When the S impurity in a Σ7 [1̄11](321) symmetric tilt boundary of FCC Ir (on Ir sites, solute coverage 3.62 atoms/nm²) is calculated with DFT-r2SCAN (remark: the solute changed the boundary's structure), the nearest-neighbor S-Ir distance (shortest) is 2.32 Å, the net atomic charge of the S solute from Bader analysis is -0.26 e and the expansion normal to the boundary relative to the clean boundary is 0.03 Å.